First-principles data

Crystal  Symmetry  Case  Theory  Superconducting transition temperature at a doping of 0.1 holes per atom [K]  Superconducting transition temperature from anisotropic theory with 0.1 holes per atom [K]  Electron-phonon coupling constant λ at a doping of 0.1 holes per atom  Logarithmically averaged phonon frequency ω_ln for hole doping of 0.1 per atom [meV]
Ag2CdSiS4  I-42m  carriers: holes, per-atom: 0.1  PBEsol  3.6  4.3  0.70  10.5
chalcopyrite magnesium silicon arsenide  I4̄2d  carriers: holes, per-atom: 0.1  PBEsol  5.5  6.0  0.85  10.1